With MACE-MPA-0 (machine-learned potential), we obtain for an isolated sheet of ordered FeS₀.₅Te₀.₅ (+4.8% uniaxial strain in its plane, at right angles to a shortest lattice vector, other dimensions held) an energy relative to the unstrained structure of 9.246 meV per atom and a uniaxial membrane stress (negative in compression) of 1.756 N/m. With GGA-PBEsol, we obtain for C15 ThRu₂ (+1% biaxial strain in the (001) plane) an energy relative to the unstrained structure of 0.237 meV per atom and an average in-plane stress (σxx + σyy)/2 (tensile > 0) of 0.357 GPa. Calculations on ordered Si₀.₅Ge₀.₅ (P3m1) (+0.5% uniaxial strain along [1-100]) with DFT-LDA yield an energy relative to the unstrained structure of 0.211 meV per atom and a uniaxial stress (+ tensile, − compressive) of 0.755 GPa. With PET-OMAD-S (machine-learned potential), we obtain for BaSrHf₂O₆ (P4/mmm) (+2% biaxial strain in the (001) plane, other dimensions held) an energy relative to the unstrained structure of 13.66 meV per atom and an average in-plane stress (σxx + σyy)/2 (tensile > 0) of 7.412 GPa. With MACE-MPA-0 (machine-learned potential), we obtain for Cu2O (Pn-3m) (-2% uniaxial strain along [110]) an energy relative to the unstrained structure of 0.369 meV per atom and a uniaxial stress (+ tensile, − compressive) of -0.428 GPa. With r²SCAN, we obtain for LiBiTiSnO₆ (R3) (+2.25% uniaxial strain along [11-20], other dimensions held) an energy relative to the unstrained structure of 3.633 meV per atom and a uniaxial stress (+ tensile, − compressive) of 4.006 GPa. Calculations on ordered Mg₀.₅Zn₀.₅O (P4/mmm) (+2% uniaxial strain along [100]) with rigid-ion Morse (force field) yield an energy relative to the unstrained structure of 2.993 meV per atom and a uniaxial stress (+ tensile, − compressive) of 5.083 GPa. With DFT-LDA, we obtain for InGa₃Se₂S₂ (P3m1) (-3% uniaxial strain along [1-100]) an energy relative to the unstrained structure of 5.881 meV per atom and a uniaxial stress (+ tensile, − compressive) of -2.718 GPa. Calculations on PbSi₂C₃ (Imm2) (+2.4% uniaxial strain along [010]) with GGA-PBE yield an energy relative to the unstrained structure of 7.236 meV per atom and a uniaxial stress (+ tensile, − compressive) of 7.579 GPa. Calculations on Ba₂ZrTiO₆ (Amm2) (+2% biaxial strain in the (100) plane) with rigid-ion Morse (force field) (remark: doubtful) yield an energy relative to the unstrained structure of 10.65 meV per atom and an average in-plane stress (σxx + σyy)/2 (tensile > 0) of 5.884 GPa. Calculations on CoO (R3m) (-3% biaxial strain in the (0001) plane) with rigid-ion Morse (force field) (remark: doubtful) yield an energy relative to the unstrained structure of 15.41 meV per atom and an average in-plane stress (σxx + σyy)/2 (tensile > 0) of -7.080 GPa. With PET-MAD-S 1.6 (machine-learned potential), we obtain for Ta₂O₅ (Cmmm) (-1% biaxial strain in the (100) plane) an energy relative to the unstrained structure of 4.262 meV per atom and an average in-plane stress (σxx + σyy)/2 (tensile > 0) of -5.020 GPa. With MACE-MPA-0 (machine-learned potential), we obtain for an isolated sheet of SnPt₂SSe₅ (+1% uniaxial strain in its plane, at right angles to a shortest lattice vector) an energy relative to the unstrained structure of 0.775 meV per atom and a uniaxial membrane stress (negative in compression) of 0.619 N/m. Calculations on Fe₂O₃ (R-3c) (+2% biaxial strain in the (0001) plane) with GGA-PBEsol (remark: doubtful) yield an energy relative to the unstrained structure of 6.767 meV per atom. With GGA-PBE, we obtain for an isolated sheet of SnBiSbTe₄ (+1% uniaxial strain in its plane, at right angles to a shortest lattice vector) an energy relative to the unstrained structure of 0.500 meV per atom and a uniaxial membrane stress (negative in compression) of 0.689 N/m. Calculations on PtPdSe4 (P21/c) (+1% uniaxial strain along [001]) with rev-vdW-DF2 yield an energy relative to the unstrained structure of 1.025 meV per atom and a uniaxial stress (+ tensile, − compressive) of 1.539 GPa. With Stillinger-Weber (force field), we obtain for an isolated sheet of WTe₂ (+1.6% uniaxial strain in its plane, at right angles to a shortest lattice vector) an energy relative to the unstrained structure of 2.426 meV per atom and a uniaxial membrane stress (negative in compression) of 1.312 N/m. With GFN1-xTB (tight binding), we obtain for ordered In₀.₅Ga₀.₅N (P-4m2) (+4.5% uniaxial strain along [001]) an energy relative to the unstrained structure of 6.445 meV per atom and a uniaxial stress (+ tensile, − compressive) of 3.197 GPa. Calculations on In₆AlP₅As₂ (R3m) (+3% biaxial strain in the (0001) plane, other dimensions held) with GFN1-xTB (tight binding) yield an energy relative to the unstrained structure of 19.36 meV per atom and an average in-plane stress (σxx + σyy)/2 (tensile > 0) of 3.743 GPa. Calculations on C (Fd-3m) (+1.5% uniaxial strain along [001]) with non-SCC DFTB (tight binding) yield an energy relative to the unstrained structure of 4.213 meV per atom and a uniaxial stress (+ tensile, − compressive) of 15.80 GPa. Calculations on ordered Sn₀.₅Ge₀.₅Te (Pmn2₁) (+1.6% biaxial strain in the (010) plane, other dimensions held) with rVV10 yield an energy relative to the unstrained structure of 3.666 meV per atom and an average in-plane stress (σxx + σyy)/2 (tensile > 0) of 1.109 GPa. With GGA-PBEsol, we obtain for TaNbO5 (Pm) (-0.75% biaxial strain in the (001) plane) an energy relative to the unstrained structure of 2.307 meV per atom and an average in-plane stress (σxx + σyy)/2 (tensile > 0) of -3.135 GPa. Calculations on ScInGaN₃ (Cm) (-1.6% biaxial strain in the (100) plane) with PET-OMAD-S (machine-learned potential) yield an energy relative to the unstrained structure of 5.215 meV per atom and an average in-plane stress (σxx + σyy)/2 (tensile > 0) of -3.905 GPa. With PET-OMat-S (machine-learned potential), we obtain for La3Sc3Tl2C2 (P-4m2) (-1.5% biaxial strain in the (001) plane) an energy relative to the unstrained structure of 4.172 meV per atom and an average in-plane stress (σxx + σyy)/2 (tensile > 0) of -1.911 GPa. With rigid-ion Morse (force field), we obtain for HT-clinoenstatite MgSiO₃ (+1% biaxial strain in the (010) plane, other dimensions held) an energy relative to the unstrained structure of 1.931 meV per atom and an average in-plane stress (σxx + σyy)/2 (tensile > 0) of 2.744 GPa. Calculations on Zr₂NiZnGe₂ (Immm) (-1.6% biaxial strain in the (010) plane) with PET-MAD-S 1.6 (machine-learned potential) yield an energy relative to the unstrained structure of 6.771 meV per atom and an average in-plane stress (σxx + σyy)/2 (tensile > 0) of -4.161 GPa. With rigid-ion Morse (force field), we obtain for ScAlO₃ (R32) (+1.5% biaxial strain in the (10-10) plane) an energy relative to the unstrained structure of 5.333 meV per atom and an average in-plane stress (σxx + σyy)/2 (tensile > 0) of 5.530 GPa. With PET-OMat-S (machine-learned potential), we obtain for CrFeO₃ (R32) (+1.5% biaxial strain in the (11-20) plane) an energy relative to the unstrained structure of 4.604 meV per atom and an average in-plane stress (σxx + σyy)/2 (tensile > 0) of 4.639 GPa. With GGA-PBE, we obtain for ScInSi₂O₇ (C2) (+3% shear strain between [010] and [001]) an energy relative to the unstrained structure of 2.902 meV per atom and a shear stress of 2.521 GPa. With GGA-PBEsol, we obtain for ZrRuN₂ (R-3m) (+1.2% shear strain between [0001] and [1-100]) an energy relative to the unstrained structure of 1.006 meV per atom and a shear stress of 2.589 GPa. Calculations on ordered Sn₀.₃₇₅Si₀.₁₂₅Ge₀.₅ (Cm) (+1% biaxial strain in the (001) plane, other dimensions held) with r²SCAN yield an energy relative to the unstrained structure of 2.214 meV per atom and an average in-plane stress (σxx + σyy)/2 (tensile > 0) of 1.307 GPa. With GGA-PBE, we obtain for SnSi7C8 (R3m) (-1.5% uniaxial strain along [0001], other dimensions held) an energy relative to the unstrained structure of 4.026 meV per atom and a uniaxial stress (+ tensile, − compressive) of -7.673 GPa.